an extra La atom in amorphous SiO2 of low density, mean over cells' lowest sites | PBEsol on r2SCAN geometries (remark: not checked against measurements; the glass is a bond-switching model) | transition level ε(+/2+) measured from the VBM: 1.37 eV | transition level ε(0/+) measured from the VBM: 4.66 eV
sapphire (alumina), substitutional Nb impurity at the Al site, total magnetization (μB): 1 for q = +1, 2 for q = 0 | r2SCAN (remark: this method missed its lab check) | transition level ε(0/+) measured from the VBM: 3.99 eV | transition level ε(0/+) measured down from the CBM: 3.16 eV
interstitial metal impurity, W, in hydrogenated amorphous Si with 10 at.% H, ground-state site in each structural model, averaged over models | HSE06 on r2SCAN geometries (remark: not checked against measurements; a learned potential made the glass; charge or spin leaves the guest in some cells; an electronic state is unsure) | transition level ε(+/2+) measured from the VBM: 0.18 eV
monoclinic hafnium oxide (P2_1/c), complex formed by a substitutional La impurity at the Hf site and a Cu interstitial, spin magnetic moments of 0 and 1 μB in charge states 0 and -1, respectively, metastable in charge state 0 | HSE06 (remark: one charge is never the lowest (negative U)) | transition level ε(−/0) measured from the VBM: 5.17 eV | transition level ε(−/0) measured down from the CBM: 0.55 eV
bromellite (beryllium oxide), substitutional B impurity at the Be site, spin magnetic moments of 1 and 0 μB in charge states -2 and -3, respectively, metastable in charge state -3 | HSE06 (remark: it has rearranged away from the named sites; one charge is never the lowest (negative U)) | transition level ε(3−/2−) measured from the VBM: 8.29 eV | transition level ε(3−/2−) measured down from the CBM: 1.28 eV
indium phosphide (InP), substitutional Tc impurity at the In site, total magnetization (μB): 1 for q = +1, 0 for q = 0 | HSE06 | transition level ε(0/+) measured from the VBM: 0.39 eV | transition level ε(0/+) measured down from the CBM: 0.95 eV
diamond (carbon), substitutional Zr, total magnetization (μB): 0 for q = 0, 1 for q = -1 | r2SCAN (remark: this method missed its lab check) | transition level ε(−/0) measured from the VBM: 4.23 eV | transition level ε(−/0) measured down from the CBM: 0.13 eV
InAl3As4 (P-43m), substitutional C impurity at the Al site, atomically ordered alloy | r2SCAN with HSE06 band edges (remark: a charge may not be stable; this method missed its lab check) | transition level ε(2−/−) measured from the VBM: 2.03 eV | transition level ε(2−/−) measured down from the CBM: 0.12 eV
rutile titanium dioxide (P4_2/mnm), substitutional Fe impurity at the Ti site, total magnetization (μB): 4 for q = 0, 5 for q = -1 | DD-r2SCAN (remark: depends on the cell's size) | transition level ε(−/0) measured from the VBM: 0.71 eV | transition level ε(−/0) measured down from the CBM: 2.76 eV
2H-MoSe2 (P63/mmc), Fe on Mo's site | DD-RSH-CAM (remark: less sure for a partly filled d or f shell; a charge may not be stable; this method missed its lab check) | transition level ε(4−/2−) measured from the VBM: 1.17 eV | transition level ε(4−/2−) measured down from the CBM: 0.21 eV
BN (F-43m), Ni on B's site, net spin 3 μB at charge 0 and 2 μB at charge -1 | r2SCAN (remark: this method missed its lab check) | transition level ε(−/0) measured from the VBM: 2.42 eV | transition level ε(−/0) measured down from the CBM: 2.57 eV
monoclinic ZrO2 (P21/c), Cu on Zr's site, net spin 1 μB at charge 0 and 0 μB at charge -1 | HISS (remark: the spin is unsure; this method missed its lab check) | transition level ε(−/0) measured from the VBM: 1.64 eV | transition level ε(−/0) measured down from the CBM: 4.50 eV
cubic Sc2O3 (Ia-3), interstitial Ti | G0W0@r2SCAN + r2SCAN relaxation energies (remark: a lower state may be missing; less sure for a partly filled d or f shell; an unsure finite-size correction; the host's gap may be too narrow; not converged with the cell's size; not checked against measurements) | transition level ε(3+/4+) measured from the VBM: 2.70 eV
2H-molybdenum ditelluride, substitutional Ge impurity at the Mo site | HSE06 (remark: a charge may not be stable) | transition level ε(2−/−) measured from the VBM: 1.11 eV | transition level ε(2−/−) measured down from the CBM: 0.10 eV
α-quartz silica, complex formed by a substitutional Ge impurity at the Si site and a substitutional Zr impurity at the Si site, total magnetization (μB): 0 for q = 0, 1 for q = -1 | HSE06 (remark: the same atoms are lower as another defect; the pair isn't bound at some charges) | transition level ε(−/0) measured from the VBM: 6.85 eV | transition level ε(−/0) measured down from the CBM: 0.97 eV
CuAu-type InGaAs2, complex formed by a substitutional S impurity at the As site and a Ga vacancy, ordered alloy, ground-state structure in each charge state | HSE06 (remark: not checked against measurements) | transition level ε(−/0) measured from the VBM: 0.07 eV | ∂(ε(0/-1) − E_VBM)/∂P: -40 meV/GPa | pressure coefficient of E_C − ε(0/-1): 144 meV/GPa